Relaxed structures from a DFT study of As on Ga's site at the As core of the Lomer edge dislocation in GaAs (F-43m)

They can include metastable forms and reference structures, such as a clean host or a free molecule. Learned potentials proposed many of the starting structures, and made any amorphous part.

The defect in the dipole's cell (As281Ga279, charge +2), relaxed in r2SCAN:
560
Lattice="19.9079 -20.1493 -2.0116 19.9108 20.1493 1.9971 0 0 16.0337" pbc="T T T"
Ga 20.094 -17.88 -0.015
As 18.125 -16.489 0.003
As 22.142 -16.469 0.02
Ga 24.453 -12.266 -0.009
Ga 20.454 -12.243 -0.011
Ga 16.556 -12.135 -0.012
Ga 12.641 -11.98 -0.009
As 26.526 -10.876 -0.01
As 22.464 -10.806 -0.012
As 10.622 -10.672 -0.007
As 14.642 -10.671 -0.012
As 18.54 -10.748 -0.011
Ga 8.61 -6.669 -0.001
Ga 12.596 -6.668 -0.01
Ga 16.506 -6.56 -0.012
Ga 20.377 -6.476 -0.011
Ga 24.38 -6.471 -0.012
Ga 28.459 -6.389 -0.012
Ga 32.543 -6.421 -0.012
As 10.605 -5.363 -0.005
As 6.703 -5.22 -0.002
As 14.507 -5.222 -0.009
As 18.363 -5.034 -0.01
As 22.322 -5.025 -0.01
As 26.354 -4.977 -0.011
As 34.635 -5.026 -0.013
As 30.505 -4.87 -0.012
Ga 9.39 -1.244 -0.006
Ga 11.823 -1.25 -0.003
As 37.327 -0.928 -0.016
Ga 5.546 -0.809 -0.003
Ga 15.677 -0.825 -0.007
Ga 19.698 -0.743 -0.008
Ga 23.737 -0.7 -0.009
Ga 33.214 -0.686 -0.014
Ga 1.492 -0.629 -0.003
Ga 27.824 -0.626 -0.011
As 19.556 -19.362 1.949
Ga 18.307 -15.075 2
Ga 22.308 -15.087 2.024
As 20.345 -13.656 1.998
As 24.384 -13.704 2.006
As 16.481 -13.51 1.993
Ga 18.54 -9.356 1.992
Ga 22.463 -9.364 1.993
Ga 26.505 -9.392 1.995
Ga 10.613 -9.328 1.997
Ga 14.634 -9.325 1.992
As 8.601 -8.013 2.002
As 12.624 -8.011 1.994
As 16.584 -7.927 1.993
As 20.478 -7.896 1.993
As 24.469 -7.927 1.993
As 28.511 -7.88 1.995
Ga 10.592 -4.032 1.999
Ga 6.808 -3.857 2.004
Ga 14.383 -3.862 1.995
Ga 18.164 -3.625 1.994
Ga 22.134 -3.596 1.994
Ga 34.691 -3.623 2.025
Ga 26.216 -3.525 1.993
Ga 30.487 -3.379 1.994
As 8.767 -2.517 1.994
As 12.429 -2.524 2.005
As 5.082 -2.208 1.995
As 16.112 -2.214 1.998
As 20.052 -2.146 1.996
As 24.06 -2.116 1.995
As 28.213 -2.027 1.995
As 32.771 -2.048 2.006
Ga 8.198 1.907 1.998
Ga 13.038 1.9 2.002
Ga 4.083 2.114 1.999
Ga 17.178 2.091 1.999
Ga 21.199 2.143 1.997
Ga 25.142 2.206 1.996
Ga 36.017 2.172 1.988
Ga 28.813 2.679 1.988
Ga 32.287 2.669 1.987
As 10.622 3.099 2.001
As 6.265 3.472 1.998
As 14.991 3.45 2.003
As 19.102 3.575 2.001
As 23.079 3.636 1.999
As 26.787 3.932 1.992
As 34.334 3.885 1.964
As 30.553 4.271 1.988
Ga 8.604 7.712 2
Ga 12.63 7.706 2
Ga 16.702 7.851 2.002
Ga 20.695 7.892 2.001
Ga 24.591 8.01 1.997
Ga 28.512 8.175 1.992
As 10.615 9.23 2
As 14.624 9.25 2
As 18.68 9.324 2.001
As 22.603 9.394 1.999
As 26.503 9.477 1.997
Ga 24.611 13.595 1.999
Ga 16.734 13.662 1.999
Ga 20.744 13.675 1.999
As 18.785 15.118 1.997
As 22.751 15.119 1.997
As 36.813 -2.242 2.055
Ga 19.945 -18.003 3.984
As 22.043 -16.555 3.992
As 18.076 -16.499 3.997
Ga 24.452 -12.265 4.008
Ga 20.45 -12.238 4
Ga 16.549 -12.134 3.997
Ga 12.642 -11.986 3.991
As 26.525 -10.874 4.003
As 22.463 -10.805 3.999
As 10.623 -10.676 3.998
As 14.638 -10.67 3.997
As 18.535 -10.746 3.998
Ga 8.612 -6.672 4.008
Ga 12.597 -6.669 3.997
Ga 16.506 -6.56 3.997
Ga 20.376 -6.474 3.997
Ga 24.381 -6.468 3.997
Ga 28.463 -6.384 3.999
Ga 32.545 -6.423 4.014
As 10.606 -5.364 4.003
As 6.705 -5.222 4.006
As 14.507 -5.222 4
As 18.362 -5.034 3.999
As 22.323 -5.024 3.998
As 26.356 -4.976 3.998
As 34.643 -5.035 4.031
As 30.512 -4.868 4
Ga 9.383 -1.244 4.001
Ga 11.818 -1.246 4.005
Ga 5.528 -0.82 4
Ga 15.676 -0.825 4.002
Ga 1.509 -0.735 3.995
Ga 19.697 -0.743 4
Ga 23.736 -0.699 4
Ga 37.311 -0.682 3.983
Ga 27.824 -0.621 4
Ga 33.219 -0.63 3.998
As 7.734 0.522 3.997
As 13.48 0.514 4.008
As 3.659 0.703 3.995
As 17.558 0.689 4.004
As 21.593 0.745 4.002
As 25.63 0.819 4.001
As 35.423 0.826 3.995
As 29.289 1.344 3.996
As 31.775 1.346 3.997
Ga 10.619 4.627 4.006
Ga 6.417 4.912 4.006
Ga 14.825 4.896 4.006
Ga 18.882 4.998 4.005
Ga 22.854 5.051 4.002
Ga 26.687 5.306 3.996
Ga 34.398 5.28 3.973
Ga 30.537 5.575 3.991
As 8.59 6.209 4.006
As 12.651 6.201 4.005
As 16.792 6.396 4.007
As 20.814 6.469 4.005
As 24.671 6.632 4
As 28.526 6.838 3.995
As 32.556 6.821 3.983
Ga 10.606 10.728 4.007
Ga 14.628 10.738 4.005
Ga 18.672 10.771 4.005
Ga 22.592 10.789 4.003
Ga 26.498 10.824 4
As 12.61 12.246 4.009
As 16.66 12.205 4.004
As 20.65 12.247 4.001
As 24.546 12.222 4.001
Ga 18.958 16.553 3.998
Ga 22.919 16.551 3.989
As 21.028 18.039 3.97
As 19.545 -19.392 6.002
Ga 18.298 -15.087 6.001
Ga 22.261 -15.141 5.999
As 20.333 -13.664 5.999
As 24.35 -13.735 5.998
As 16.479 -13.51 6.002
Ga 18.538 -9.355 6.001
Ga 22.463 -9.359 6
Ga 26.51 -9.385 6.001
Ga 10.617 -9.336 6.006
Ga 14.631 -9.326 6.001
As 8.605 -8.018 6.01
As 12.622 -8.011 6.003
As 16.581 -7.927 6.002
As 20.476 -7.895 6.001
As 24.47 -7.924 6.001
As 28.516 -7.876 6.002
Ga 10.599 -4.034 6.007
Ga 6.82 -3.861 6.012
Ga 14.385 -3.861 6.002
Ga 18.166 -3.625 6.003
Ga 22.137 -3.595 6.002
Ga 26.225 -3.521 6.001
Ga 34.815 -3.531 5.999
Ga 30.519 -3.369 6
As 8.774 -2.519 6.003
As 12.431 -2.52 6.012
As 5.097 -2.212 6.006
As 16.114 -2.214 6.006
As 20.053 -2.146 6.005
As 24.064 -2.116 6.003
As 36.982 -2.119 5.986
As 28.225 -2.024 6.002
As 32.821 -2.029 6.002
Ga 8.176 1.902 6.004
Ga 13.034 1.899 6.01
Ga 4.045 2.098 6.004
Ga 17.175 2.091 6.008
Ga 21.195 2.143 6.006
Ga 25.135 2.206 6.005
Ga 35.932 2.212 6.001
Ga 28.797 2.683 6
Ga 32.264 2.684 6.002
As 10.611 3.095 6.008
As 14.987 3.45 6.011
As 6.236 3.462 6.004
As 19.099 3.575 6.01
As 23.073 3.637 6.007
As 26.774 3.937 6.002
As 34.287 3.935 5.997
As 30.53 4.281 5.999
Ga 8.602 7.712 6.011
Ga 12.629 7.706 6.01
Ga 16.703 7.851 6.01
Ga 20.695 7.892 6.009
Ga 24.591 8.01 6.004
Ga 28.511 8.174 5.999
As 10.614 9.229 6.012
As 14.625 9.25 6.01
As 18.68 9.325 6.01
As 22.603 9.395 6.006
As 26.503 9.476 6.004
Ga 24.611 13.597 6.002
Ga 16.743 13.66 6.011
Ga 20.747 13.675 6.003
As 18.792 15.12 6.006
As 22.753 15.126 5.995
Ga 19.945 -18.003 8.019
As 22.043 -16.554 8.005
As 18.077 -16.499 8.004
Ga 24.451 -12.266 7.99
Ga 20.45 -12.238 7.999
Ga 16.549 -12.134 8.006
Ga 12.641 -11.986 8.018
As 26.524 -10.876 7.997
As 22.462 -10.805 7.999
As 10.622 -10.675 8.016
As 14.638 -10.67 8.007
As 18.535 -10.747 8.004
Ga 8.615 -6.673 8.014
Ga 12.598 -6.67 8.007
Ga 16.507 -6.559 8.006
Ga 20.378 -6.474 8.006
Ga 24.385 -6.467 8.005
Ga 28.47 -6.381 8.005
Ga 32.572 -6.392 8.004
As 10.609 -5.364 8.012
As 6.709 -5.224 8.015
As 14.507 -5.221 8.008
As 18.364 -5.034 8.007
As 22.325 -5.024 8.007
As 26.361 -4.974 8.005
As 34.685 -4.984 8.004
As 30.523 -4.86 8.005
Ga 9.384 -1.244 8.01
Ga 11.819 -1.247 8.014
Ga 5.532 -0.823 8.013
Ga 15.676 -0.825 8.01
Ga 1.523 -0.739 8.014
Ga 19.697 -0.743 8.009
Ga 23.735 -0.699 8.008
Ga 37.322 -0.699 8.001
Ga 27.825 -0.621 8.006
Ga 33.233 -0.621 8.003
As 7.733 0.52 8.008
As 13.48 0.515 8.016
As 3.66 0.698 8.011
As 17.558 0.689 8.012
As 21.592 0.745 8.01
As 25.629 0.819 8.009
As 35.43 0.819 8
As 29.285 1.346 8.005
As 31.772 1.345 8.004
Ga 10.612 4.624 8.012
Ga 6.401 4.905 8.009
Ga 14.822 4.895 8.014
Ga 18.88 4.998 8.013
Ga 22.851 5.051 8.011
Ga 26.681 5.309 8.007
Ga 34.379 5.311 8.002
Ga 30.529 5.581 8.004
As 8.579 6.202 8.011
As 12.647 6.198 8.013
As 16.79 6.395 8.015
As 20.812 6.469 8.014
As 24.666 6.635 8.01
As 28.519 6.844 8.007
As 32.539 6.841 8.002
Ga 10.607 10.728 8.019
Ga 14.633 10.738 8.015
Ga 18.677 10.77 8.014
Ga 22.595 10.79 8.011
Ga 26.499 10.823 8.008
As 12.614 12.244 8.025
As 16.667 12.205 8.016
As 20.654 12.249 8.009
As 24.547 12.224 8.007
Ga 22.955 16.528 8.006
Ga 18.999 16.552 8.01
As 21.072 18.011 8.002
Ga 18.307 -15.075 10.001
Ga 22.308 -15.087 9.975
As 20.345 -13.657 10
As 24.384 -13.704 9.99
As 16.481 -13.51 10.011
Ga 18.541 -9.356 10.009
Ga 22.464 -9.364 10.006
Ga 26.506 -9.392 10.004
Ga 10.613 -9.328 10.017
Ga 14.634 -9.326 10.011
As 8.602 -8.013 10.021
As 12.624 -8.011 10.012
As 16.584 -7.927 10.01
As 20.479 -7.896 10.009
As 24.47 -7.927 10.007
As 28.512 -7.88 10.006
Ga 10.599 -4.034 10.015
Ga 6.82 -3.862 10.021
Ga 14.384 -3.861 10.011
Ga 18.166 -3.625 10.011
Ga 22.137 -3.596 10.011
Ga 26.224 -3.522 10.01
Ga 34.815 -3.531 10.008
Ga 30.518 -3.37 10.009
As 8.774 -2.519 10.012
As 12.431 -2.52 10.022
As 5.097 -2.212 10.019
As 16.114 -2.214 10.015
As 20.053 -2.146 10.013
As 24.064 -2.116 10.011
As 36.982 -2.119 10.016
As 28.225 -2.024 10.01
As 32.821 -2.029 10.004
Ga 8.176 1.902 10.015
Ga 13.034 1.899 10.019
Ga 4.045 2.098 10.019
Ga 17.175 2.09 10.016
Ga 21.195 2.143 10.014
Ga 25.135 2.206 10.013
Ga 35.932 2.212 9.999
Ga 28.797 2.683 10.01
Ga 32.264 2.684 10.006
As 10.611 3.095 10.016
As 14.987 3.449 10.02
As 6.236 3.461 10.013
As 19.099 3.575 10.018
As 23.073 3.637 10.016
As 26.774 3.937 10.012
As 34.287 3.935 10.007
As 30.53 4.281 10.009
Ga 8.599 7.707 10.012
Ga 12.629 7.704 10.016
Ga 16.704 7.85 10.018
Ga 20.697 7.892 10.018
Ga 24.591 8.011 10.015
Ga 28.51 8.176 10.013
As 10.61 9.221 10.015
As 14.626 9.247 10.017
As 18.683 9.323 10.018
As 22.603 9.397 10.017
As 26.502 9.479 10.015
Ga 24.619 13.589 10.015
Ga 16.754 13.671 10.016
Ga 20.755 13.67 10.015
As 18.808 15.12 10.014
As 22.764 15.117 10.013
As 19.556 -19.362 10.055
Ga 20.094 -17.88 12.019
As 18.125 -16.489 11.998
As 22.142 -16.47 11.978
Ga 24.453 -12.266 12.006
Ga 20.454 -12.243 12.01
Ga 16.556 -12.135 12.015
Ga 12.641 -11.98 12.019
As 26.526 -10.876 12.009
As 22.464 -10.806 12.01
As 10.622 -10.672 12.021
As 14.642 -10.671 12.015
As 18.54 -10.748 12.013
Ga 8.611 -6.669 12.025
Ga 12.597 -6.669 12.015
Ga 16.507 -6.56 12.014
Ga 20.377 -6.476 12.014
Ga 24.381 -6.47 12.012
Ga 28.462 -6.387 12.01
Ga 32.544 -6.424 11.995
As 10.607 -5.363 12.021
As 6.704 -5.221 12.025
As 14.508 -5.222 12.016
As 18.363 -5.034 12.016
As 22.323 -5.025 12.015
As 26.356 -4.977 12.012
As 34.643 -5.036 11.976
As 30.511 -4.869 12.009
Ga 9.382 -1.244 12.02
Ga 11.818 -1.246 12.023
Ga 5.528 -0.82 12.026
Ga 15.676 -0.825 12.019
Ga 1.509 -0.735 12.033
Ga 19.697 -0.743 12.017
Ga 23.736 -0.699 12.016
Ga 37.311 -0.682 12.018
Ga 27.824 -0.621 12.012
Ga 33.219 -0.63 12.008
As 7.734 0.522 12.019
As 13.48 0.514 12.025
As 3.659 0.702 12.027
As 17.559 0.689 12.021
As 21.593 0.744 12.018
As 25.63 0.819 12.016
As 35.422 0.826 12.006
As 29.289 1.345 12.014
As 31.775 1.345 12.011
Ga 10.619 4.626 12.018
Ga 6.416 4.911 12.013
Ga 14.825 4.896 12.023
Ga 18.883 4.998 12.022
Ga 22.854 5.051 12.02
Ga 26.687 5.307 12.018
Ga 34.398 5.28 12.03
Ga 30.537 5.576 12.017
As 8.589 6.206 12.017
As 12.652 6.2 12.021
As 16.793 6.395 12.023
As 20.815 6.469 12.023
As 24.67 6.633 12.02
As 28.526 6.84 12.017
As 32.556 6.822 12.021
Ga 10.606 10.726 12.012
Ga 14.632 10.738 12.018
Ga 18.676 10.77 12.021
Ga 22.594 10.79 12.022
Ga 26.498 10.826 12.021
As 12.613 12.243 12.006
As 16.667 12.205 12.016
As 20.653 12.249 12.022
As 24.546 12.225 12.023
Ga 22.955 16.528 12.02
Ga 18.999 16.552 12.018
As 21.072 18.011 12.02
As 36.812 -2.242 13.947
As 19.677 -19.135 14.018
Ga 18.309 -15.088 14.017
Ga 22.306 -15.093 14.016
As 20.345 -13.662 14.016
As 24.384 -13.707 14.015
As 16.488 -13.512 14.019
Ga 18.542 -9.357 14.017
Ga 22.465 -9.365 14.016
Ga 26.506 -9.392 14.016
Ga 10.614 -9.328 14.024
Ga 14.634 -9.325 14.018
As 8.601 -8.013 14.028
As 12.624 -8.01 14.02
As 16.585 -7.928 14.018
As 20.479 -7.897 14.018
As 24.469 -7.927 14.017
As 28.511 -7.88 14.016
Ga 10.592 -4.032 14.024
Ga 6.808 -3.856 14.03
Ga 14.383 -3.862 14.019
Ga 18.164 -3.625 14.02
Ga 22.134 -3.597 14.019
Ga 34.691 -3.623 13.982
Ga 26.216 -3.525 14.017
Ga 30.487 -3.38 14.015
As 8.767 -2.516 14.022
As 12.429 -2.523 14.029
As 5.081 -2.208 14.031
As 16.112 -2.214 14.023
As 20.052 -2.146 14.021
As 24.06 -2.117 14.019
As 28.213 -2.027 14.017
As 32.771 -2.048 14
Ga 8.197 1.907 14.021
Ga 13.038 1.9 14.027
Ga 4.083 2.114 14.024
Ga 17.178 2.091 14.025
Ga 21.199 2.143 14.022
Ga 25.143 2.206 14.021
Ga 36.017 2.172 14.013
Ga 28.813 2.68 14.021
Ga 32.286 2.669 14.02
As 10.622 3.098 14.024
As 14.991 3.45 14.029
As 6.265 3.471 14.019
As 19.102 3.575 14.026
As 23.079 3.636 14.024
As 26.787 3.933 14.021
As 34.334 3.885 14.04
As 30.553 4.271 14.02
Ga 8.605 7.712 14.021
Ga 12.63 7.706 14.024
Ga 16.704 7.851 14.026
Ga 20.696 7.892 14.026
Ga 24.591 8.01 14.024
Ga 28.512 8.175 14.02
As 10.615 9.229 14.021
As 14.626 9.25 14.024
As 18.681 9.325 14.026
As 22.603 9.395 14.026
As 26.503 9.477 14.024
Ga 24.61 13.598 14.029
Ga 16.742 13.66 14.021
Ga 20.747 13.675 14.028
As 18.791 15.121 14.022
As 22.752 15.127 14.032
As 7.751 0.528 16.025
As 13.482 0.514 16.033
As 3.692 0.719 16.028
As 17.56 0.689 16.029
As 21.595 0.744 16.027
As 35.485 0.708 16.017
As 25.632 0.818 16.025
As 29.3 1.331 16.021
As 31.795 1.323 16.021
Ga 10.622 4.627 16.029
Ga 6.422 4.914 16.026
Ga 14.826 4.896 16.031
Ga 18.883 4.998 16.03
Ga 22.855 5.05 16.028
Ga 26.687 5.307 16.024
Ga 34.395 5.297 16.018
Ga 30.539 5.576 16.021
As 8.594 6.21 16.028
As 12.653 6.202 16.029
As 16.793 6.396 16.032
As 20.815 6.469 16.031
As 24.671 6.633 16.027
As 28.527 6.838 16.023
As 32.552 6.831 16.019
Ga 10.606 10.728 16.026
Ga 14.628 10.737 16.028
Ga 18.673 10.771 16.03
Ga 22.592 10.79 16.03
Ga 26.498 10.825 16.027
As 12.611 12.246 16.023
As 16.661 12.205 16.028
As 20.65 12.247 16.029
As 24.546 12.223 16.029
Ga 18.958 16.553 16.03
Ga 22.919 16.551 16.038
As 21.027 18.039 16.052
